Simulation summary

Q: What does HSE06 give for neutral germanium on the selenium site (next to 3 In and 1 Sn) in SnGeIn4Se8 in R3m (28-atom host supercell)?
A: The density of states within about 0.4 eV of the Fermi level is 0.120 states/eV per atom.

Task: estimate the r2SCAN result for a neutral P vacancy (next to 1 Al and 3 In) in InAl5N3P3 in P3m1 (48-atom cell).
Answer: mean outward shift of the defect site's first shell of neighbours -0.102 Å and largest shift of a host atom 0.479 Å

Q: What does HSE06 give for bismuth on the tellurium site (next to 2 Cd and 2 Zn) in CdZn3Te4 in P-4m2 (1 of 16 replaced)?
A: The calculated widest gap near the Fermi level is 1.216 eV and the calculated gap between filled and empty levels is 0.000 eV.

Task: estimate the HSE06 result for a neutral aluminum self-interstitial in Al4NPAs2 in Pmm2 (32-atom host supercell).
Answer: density of states within about 0.4 eV of the Fermi level 0.112 states/eV per atom

Q: What does PBEsol+SOC give for the (100) facet of PuOs2Si2 in I4/mmm (film thickness 4.1 Å) (remark: doubtful)?
A: The net magnetic moment is 0.78 μB per atom.

Q: What does r2SCAN give for As substituting for Sn (site 3 of 6) in SiSn in Pm (1 in 12)?
A: The lattice constant a is 7.333 Å, the lattice constant b is 4.226 Å, the lattice constant c is 10.34 Å, the mean distance from the doped site to its 4 nearest neighbours is 2.622 Å and the change in volume per atom is -1.399 %.

Task: estimate the r2SCAN result for zinc on the indium site in wolframite InTaO4 in P2/c (1 of 4 replaced).
Answer: net spin moment of the cell 1 μB and largest spin moment on one atom 0.123 μB

Q: What does PBEsol give for B substituting for N in Y4CNSe2 in P2/m (1 in 4)?
A: The substitution energy is 3.28 eV.

Q: What does PBEsol give for PtSnSe in Pca21 (remark: doubtful: the gap is so narrow that the bands may be inverted)?
A: The mean electron effective mass is 0.15 electron masses.

Task: estimate the r2SCAN result for selenium on the oxygen site in ferroelectric LiNbO3 (1 of 24 replaced).
Answer: substitution energy 5.34 eV

Task: estimate the optPBE-vdW result for the (001) facet of NdY3S6 in P21/m (film thickness 10.6 Å).
Answer: largest spin moment on one atom 2.881 μB

Task: estimate the PBEsol result for tellurium on the bromine site (site 1 of 2) in Cs4AuBr3 in Cmmm (1 of 12 replaced).
Answer: net spin moment of the cell 1 μB

Task: estimate the HSE06 result for the (100) surface of NiNbO4 in C2/m (11.4 Å film) (remark: doubtful: it includes the strain energy of another functional's geometry).
Answer: surface energy 0.90 J/m²

Q: What does PBEsol give for TiV2Ge2 in P4/mbm?
A: The calculated band gap is 0.00 eV.

Task: estimate the optB88-vdW result for HfZrTiTe6 in P3m1.
Answer: density of states within about 0.4 eV of the Fermi level 0.385 states/eV per atom

Task: estimate the HISS result for In3N2As in P3m1.
Answer: calculated gap between filled and empty levels 0.000 eV